DFT results

Task: estimate the r²SCAN result for Sr2Y2Cu2SeSTe4 in Amm2.
Answer: volume 27 Å³ per atom

Q: What does r²SCAN give for TiHfC in No. 166 (2 + 2 superlattice)?
A: The volume is 15 Å³ per atom.